Calculated properties

trigonal HfAuAl (P31m, trigonal) by vdW-DF-cx => N(E) within ~0.4 eV of EF 0.491 states/eV per atom
Ge3SeS2 (Ima2) by r2SCAN+rVV10 => N(E) within ~0.4 eV of EF 0.075 states/eV per atom, ΔE_mix vs. Amm2 GeS and Amm2 GeSe 2.482 meV atom⁻¹